an O vacancy near the interface of amorphous HfO2 on amorphous InGa3Zn2O8, 4.4 Å into the amorphous HfO2 from interface 1, at a site bonded to 3 Hf
functional: HSE06
remark: one site in one model; one charge is only metastable; this method missed its lab check
(+1/0) charge transition level above the VBM of amorphous InGa3Zn2O8: 4.50 eV
E_CBM(a-InGa3Zn2O8) − ε(+1/0): -1.64 eV
(+1/0) charge transition level above the VBM of amorphous HfO2: 3.97 eV
E_CBM(a-HfO2) − ε(+1/0): 1.58 eV

oxygen interstitial near the heterointerface of an amorphous Al2O3 film on amorphous InGa3Zn2O8, within amorphous Al2O3, 2.9 Å off interface 2, attached to 4 Al in charge state q = +2, to 3 Al in charge state q = -2
functional: HSE06
remark: one site in one model; the glass itself may hold the carrier; this method missed its lab check
(0/-2) charge transition level above the VBM of amorphous InGa3Zn2O8: 1.98 eV
E_CBM(a-InGa3Zn2O8) − ε(0/-2): 0.89 eV
(0/-2) charge transition level above the VBM of amorphous Al2O3: 1.65 eV
E_CBM(a-Al2O3) − ε(0/-2): 3.79 eV